Calculated properties

According to r2SCAN meta-GGA, Lu(TeO3)Br (space group Pnma) has an average Bader volume per Lu atom of 12.4 Å³, an average Bader volume per Te atom of 20.3 Å³, an average Bader volume per Br atom of 37.0 Å³ and an average Bader volume per O atom of 15.9 Å³.

According to r2SCAN+rVV10, Tl2CdInCl5 (space group Immm) has a shortest Cd–Cl distance of 2.51 Å, a shortest Tl–Cl distance of 3.12 Å and a shortest In–Cl distance of 3.60 Å.